First-principles data

When lanthanum-doped tetragonal HfO2 (space group P42/nmc) with La on 6.25% of its cation sites and compensating vacancies on 1.56% of its O sites (clamped to the polar phase's (111) plane at +1% biaxial strain, in its own lowest orientation, one quasi-random Hf30La2O63 cell) is calculated with HSE06 on r2SCAN+rVV10 geometries (remark: not checked against measurements; the tetragonal cell is distorted, and is tetragonal only on average), the energy of the highest filled state with respect to the polar Pca2_1 film's, with the anions as the alignment reference is -0.06 eV and the CBO with respect to the polar Pca21 film, aligned at the anions is 0.83 eV.
We ran HSE06 on r2SCAN+rVV10 geometries on tetragonal (P42/nmc) HfO2 doped with 6.25 at.% Sn (cation basis) (clamped to the polar phase's (001) plane at 0% biaxial strain, in its own lowest orientation, one quasi-random Hf30Sn2O64 cell) (remark: not checked against measurements; the tetragonal cell is distorted, and is tetragonal only on average) and found that its energy of the highest filled state with respect to the polar Pca2_1 film's, with the anions as the alignment reference is -0.08 eV and its CBO with respect to the polar Pca21 film, aligned at the anions is 0.28 eV.
We ran HSE06 on r2SCAN+rVV10 geometries on polar o-ZrO2 with 6.25% of the cations replaced by Nd and 1.56% of the O sites left vacant as compensation (clamped to the polar phase's (111) plane at 0% biaxial strain, in its own lowest orientation, one quasi-random Zr30Nd2O63 cell) (remark: not checked against measurements; 4f levels left out) and found that its energy of the highest filled state with respect to the polar Pca2_1 film's, with the anions as the alignment reference is 0.00 eV and its CBO with respect to the polar Pca21 film, aligned at the anions is 0.00 eV.
When antipolar orthorhombic (Pbca) HfO2 with Y on 12.5% of the cation sites and compensating vacancies on 3.12% of the O sites (clamped to the polar phase's (001) plane at -2% biaxial strain, in its own lowest orientation, one quasi-random Hf28Y4O62 cell) is calculated with HSE06 on r2SCAN+rVV10 geometries (remark: not checked against measurements), the energy of the highest filled state with respect to the polar Pca2_1 film's, with the anions as the alignment reference is -0.16 eV and the CBO with respect to the polar Pca21 film, aligned at the anions is -0.17 eV.
We ran HSE06 on r2SCAN+rVV10 geometries on O-deficient orthorhombic Pca2_1 Hf0.5Zr0.5O2 with uncompensated vacancies on 1.56% of the O sites (clamped to the polar phase's (001) plane at 0% biaxial strain, in its own lowest orientation, one quasi-random Hf16Zr16O63 cell) (remark: not checked against measurements) and found that its energy of the highest filled state with respect to the polar Pca2_1 film's, with the anions as the alignment reference is 0.00 eV and its CBO with respect to the polar Pca21 film, aligned at the anions is 0.00 eV.